- AlH2(N(CH3)2) adsorbed on Al-terminated D023-ZrAl3(110): RPBE//rev-vdW-DF2 (remark: the same calculation in rev-vdW-DF2 missed its lab check on binding energies) harmonic free energy of adsorption at 10 Pa (200 °C) -0.27 eV, harmonic free energy of adsorption at 10 Pa (300 °C) 0.01 eV, harmonic free energy of adsorption at 10 Pa (400 °C) 0.29 eV
- AlCl3 adsorbed on the Al/Ru termination of RuAl(110): r2SCAN+rVV10//rev-vdW-DF2 (remark: the same calculation in rev-vdW-DF2 missed its lab check on binding energies; the slab's lower magnetic state isn't used) harmonic free energy of adsorption at 10 Pa (200 °C) -1.35 eV, harmonic free energy of adsorption at 10 Pa (300 °C) -1.10 eV, harmonic free energy of adsorption at 10 Pa (400 °C) -0.86 eV